DFT results

- Cu6NiSn (Pmmn): r2SCAN formation enthalpy -0.04 eV per atom
- MgCu4Sn (F-43m): r2SCAN net spin moment 0.00 μB/atom
- CdI2O (P2_1/c): r²SCAN+rVV10 atomic volume 30.9 Å³ per atom
- BiIn2Te4 (I4/m): r²SCAN+rVV10 maximum local magnetic moment 0.43 μ_B, saturation magnetization 0.00 T, energetic preference for ferromagnetism over the lowest-lying alternative ordering -5 meV per magnetic atom
- CaF4Pd (I4/mcm): HSE06 atomic volume 13.7 Å³ per atom
- Ca5O6Zn (C2/m): AFQMC on cohesion (against r²SCAN) AFQMC correction to the cohesive energy -0.15 eV per atom
- Mg3O5Ti (P6_3/mmc): r2SCAN formation enthalpy -2.91 eV per atom
- Cd2La2MnP4 (P6_3/mmc): HSE06 calculated band gap 0.70 eV
- Co2La2S5 (P2_1/c): r²SCAN+rVV10 density ρ 5.06 g/cm³, energy above the convex hull of competing phases 61 meV/atom, atomization energy per atom 5.33 eV per atom, N(EF) 0.14 per eV per atom
- SbSe3Ti (Pnma): r²SCAN+rVV10 formation enthalpy -0.83 eV per atom
- In4Si (R-3m): r2SCAN density ρ 6.19 g/cm³, atomization energy per atom 2.71 eV per atom, N(EF) 0.43 per eV per atom
- cubic Ge2In2O7: r2SCAN density ρ 7.00 g/cm³, energy above the convex hull of competing phases -8 meV/atom, atomization energy per atom 4.79 eV per atom